DFT results

Formula & Symmetry & Theory & Remark & K/G & Longitudinal sound velocity [km/s] & Speed of sound (transverse waves) [km/s] & Debye sound velocity v$_D$ [km/s] & Θ$_D$ [K] & Minimum lattice thermal conductivity [W/(m·K)] \\
\hline
K5U2O4F9 & C2/c & r2SCAN & - & 2.28 & 3.62 & 1.91 & 2.13 & 247 & 0.63 \\
rhombohedral Mn$_2$Ni$_3$P & R$\bar{3}$m & r2SCAN & metallic, and in good metals electrons carry most of the heat & 1.65 & 6.40 & 3.70 & 4.11 & 538 & 1.5 \\
cubic Y$_2$IrAu & Fm$\bar{3}$m & r2SCAN & metallic, and in good metals electrons carry most of the heat & 3.10 & 3.89 & 1.85 & 2.08 & 223 & 0.55 \\
orthorhombic LiEuSb & Pnma & r2SCAN+rVV10 & - & 1.20 & 3.68 & 2.31 & 2.54 & 257 & 0.53 \\